SrHI (#129) by DD-r²SCANH with spin-orbit coupling → computed band-gap energy 4.95 eV
SrNaSb (#189) by r2SCAN meta-GGA → maximum eigenvalue of the hole effective-mass tensor 1.59 m₀, splitting between the top two valence bands at the VBM 0.17 eV, minimum CB to CB+1 separation ΔE_min around the CBM 0.29 eV, minimum VB1–VB2 splitting over states near the VBM 0.09 eV, splitting between the spin-up and spin-down conduction band minima 0.00 eV, depth of the highest opposite-spin valence state below the valence band maximum 0.00 eV
InCaSbTe (#156) by r²SCAN+rVV10 → mass density 4.95 g cm⁻³, decomposition energy (negative if stable) 185 meV/atom, atomisation energy per atom 3.42 eV/atom
GaFeRh2 (#225) by GGA-PBE → maximum atomic magnetic moment μ_max 3.20 Bohr magnetons, saturation magnetisation μ_0M_s 0.90 T, absolute DOS spin polarization at EF 86 %, energy change from FM to the most stable non-FM ordering 19 meV per magnetic atom
AgTlS (#62) by HSE06 hybrid DFT → net spin moment 0.00 Bohr magnetons per atom
PtAu2Al6 (Immm) by r2SCAN meta-GGA → energy width ΔE of the transparent range above the lowest plasmon resonance 0.00 eV, hyperbolic bandwidth 0.00 eV, chroma 65, lightness index L* 89, color coordinate a* -5, CIE 1976 colour parameter b* 65
AsIO4 (#85) by r²SCAN+D4 → atomic volume 15.8 Å³/atom
PdLuAs (#62) by a learned potential, quasi-harmonic to first order, on a structure that the potential relaxed and DFT didn't → orientationally averaged coefficient of linear thermal expansion α at 300 K from a machine-learned interatomic potential 13.0 ppm/K, linear thermal expansivity α averaged over 300–1000 K with a machine-learned force field 13.3 ppm/K, mean Grüneisen constant at 300 K using a machine-learned force field 2.20, constant-volume temperature derivative of pressure at 300 K from a machine-learned force field 4.86 MPa/K, linear thermal expansion coefficient along the a axis at 300 K from a machine-learning potential 16.2 ppm/K, b-axis CTE at 300 K (ML potential) 11.4 ppm/K
MgZn2BN3 (P63mc) by r²SCAN+rVV10 → mass density 4.20 g cm⁻³, atomisation energy per atom 4.33 eV/atom
BiLiS2 (#141) by r2SCAN meta-GGA → atomic volume 21.6 Å³/atom
KBH4 (P42/nmc) by r2SCAN meta-GGA → E_form -0.46 eV/atom; vs experiment: KBH4 (Fm-3m): formation enthalpy = -227.4 kJ/mol (298 K)
GaCu2Sr (#166) by GGA-PBEsol → ω_log 10.0 meV, defect-free London length λL 40 nm, ξ0 (clean limit) 2793 nm, twice the first moment of the Eliashberg function α²F(ω) 65 meV²
Sc2Sr3O5I2 (#139) by DD-r²SCANH with spin-orbit coupling → computed band-gap energy 6.07 eV
DyCl3 (#63) by r²SCAN+rVV10 → mass density 4.76 g cm⁻³, decomposition energy (negative if stable) -791 meV/atom; vs experiment: DyCl3 (C2/m): density = 3.67 g/cm³ (273 K)
Cu3TaTeSe3 (R3m) by r²SCAN+rVV10 → atomic volume 23.0 Å³/atom
GaAgTeSe (#9) by a fit to the RPA's screening (on r²SCAN's bands) → inverse range of the dielectric screening 1.18 Å⁻¹